Calculated properties

[hybrid DFT (HSE06)] CoAu2CuSn4 [P3m1], neutral Au vacancy (next to 1 Au, 1 Cu and 6 Sn), 32-atom cell, from the pure elements (remark: doubtful: it includes the strain energy of another functional's geometry): formation energy = 0.80 eV